DFT results

compound & symmetry & system & theory & result \\
\hline
Pb7S3Se4 & R3m, no. 160 & - & PET-OMAD-S (machine-learned potential) & lowest zone-center optical phonon frequency (negative if imaginary) 24.17 cm^-1 \\
BRu & P-6m2, no. 187 & +2% biaxial (10-10) strain at constant perpendicular cell length & PBEsol & D(E) averaged from about 0.2 eV below to about 0.2 eV above E_F 0.280 states/eV per atom; avg. Fermi velocity v_F 6.474 10⁵ m/s; elastic strain energy 19.77 meV per atom; avg. in-plane stress (+ = tension) 15.17 GPa \\